First-principles data

Task: estimate the GFN1-xTB (tight binding) result for rhombohedral Ge<sub>2</sub>SiC (space group R-3m, no. 166) (P = 0.5 GPa).
Answer: computed band gap 0.00 eV

Q: What does HSE give for orthorhombic LaCo<sub>2</sub>SiN (space group Cmcm, no. 63) (keeping the LaMn<sub>2</sub>SiN lattice)?
A: The computed band gap is 0.00 eV.

Q: What does GGA-PBEsol give for Ca4Ag3Ge (space group R-3m)?
A: The computed band gap is 0.00 eV.

Q: What does GGA-PBEsol give for tetragonal NiCu<sub>6</sub>Zn (space group P4/mmm, no. 123)?
A: The computed band gap is 0.00 eV.

Task: estimate the DD-r2SCANH result for trigonal CsCdCoH<sub>6</sub> (space group P312, no. 149) (P = 12 GPa).
Answer: computed band gap 3.86 eV

Q: What does LDA give for orthorhombic Ti<sub>4</sub>MoGeSi<sub>2</sub> (space group Imm2, no. 44) (-2.4% equibiaxial strain in (001))?
A: The computed band gap is 0.00 eV.

Task: estimate the GGA-PBEsol result for Na4CdAs2 (space group R-3m) (+2.4% biaxial strain in the (0001) plane, other dimensions held).
Answer: computed band gap 0.38 eV

Task: estimate the revPBE0 result for tetragonal Hg<sub>4</sub>SSe<sub>2</sub>Te (space group P-4m2, no. 115).
Answer: computed band gap 0.25 eV

Q: What does HSE give for hexagonal Ta<sub>4</sub>InC<sub>2</sub>As (space group P-6m2, no. 187)?
A: The computed band gap is 0.00 eV.

Q: What does GW (G0W0@PBE) give for hexagonal KYO<sub>2</sub> (space group P6<sub>3</sub>/mmc, no. 194)?
A: The computed band gap is 5.86 eV.

Q: What does PBEsol0 give for Ba2MgWO6 (space group P4/mmm) (P4/mmm order with 67% unlike pairs)?
A: The computed band gap is 3.25 eV.

Task: estimate the LDA result for cubic MgHfCo<sub>2</sub> (space group Fm-3m, no. 225).
Answer: computed band gap 0.00 eV

Task: estimate the HSE result for monoclinic Zn<sub>3</sub>AsCl<sub>3</sub> (space group Pm, no. 6).
Answer: computed band gap 2.04 eV

Task: estimate the HSE result for trigonal MgHg<sub>5</sub>SeTe<sub>5</sub> (space group P3m1, no. 156) (-1.5% axial strain in the [1-100] direction).
Answer: computed band gap 0.16 eV

Task: estimate the PBEsol+D3(BJ) result for trigonal Ca<sub>2</sub>Al<sub>2</sub>Te<sub>5</sub> (space group P-3m1, no. 164) (+1.6% equibiaxial strain in (0001)).
Answer: computed band gap 0.37 eV

Task: estimate the HSE result for trigonal ScAgSe<sub>2</sub> (space group P-3m1, no. 164) (+2.25% equibiaxial strain in (10-10)).
Answer: computed band gap 1.42 eV

Task: estimate the AM05 result for rhombohedral Y<sub>3</sub>AlTe<sub>6</sub> (space group R-3, no. 148).
Answer: computed band gap 0.48 eV

Q: What does HISS give for monoclinic C<sub>3</sub>H<sub>3</sub>BrN<sub>2</sub>O<sub>3</sub> (space group P2<sub>1</sub>/m, no. 11) (+1% equibiaxial strain in (001), other strain components zero)?
A: The computed band gap is 4.73 eV.

Q: What does HSE give for β-Y2NCl3 (space group C2/m) (+1.2% uniaxial strain along [010])?
A: The computed band gap is 3.11 eV.

In the lab, unstrained WS2 (3R, R3m) shows an optical gap of 2.07 eV.
Task: estimate the LDA result for rhombohedral WS<sub>2</sub> (shear strain of +4.5% between the [1-100] and [11-20] directions).
Answer: computed band gap 1.06 eV

Task: estimate the GW (G0W0@HSE06) result for tetragonal K<sub>3</sub>Mg<sub>2</sub>F<sub>7</sub> (space group I4/mmm, no. 139).
Answer: computed band gap 11.46 eV

Task: estimate the HSE result for LaPdSn2 (space group Cmcm).
Answer: computed band gap 0.00 eV

Q: What does HSE give for Ag2In2GaSn3 (space group C222) (+2% biaxial strain in the (100) plane, other dimensions held) (remark: doubtful: it relaxed to a cell whose proportions differ from the given one's by over 8%)?
A: The computed band gap is 0.00 eV.

Q: What does HSE give for Y2Zn2In (space group P4/mbm) (on the lattice of Y2Au2In)?
A: The computed band gap is 0.00 eV.